According to PBE, Li2BiNbO6 [R-3] has a reciprocal of the direction-averaged inverse hole effective mass of 2.236 m₀, an isotropic shear modulus μ (Hill approximation) of 74.19 GPa, a Young's modulus E in the Hill approximation of 184.2 GPa, an elastic modulus C11 of 217.2 GPa and an elastic modulus C12 of 53.05 GPa. According to PBE, cadmium sulfide [P63/mmc] ((11-20) in-plane biaxial strain of +3%) has an out-of-plane strain normal to (11-20) of -2.927 %. At the r²SCAN level, HfVO4 [P-4m2] (using the HfSnO4 cell parameters) shows a largest on-site spin moment of 1.126 Bohr magnetons. According to MACE-MPA-0 (machine-learned potential), ScCu2GaO4 [P-3m1] has a bulk modulus B of 131 GPa.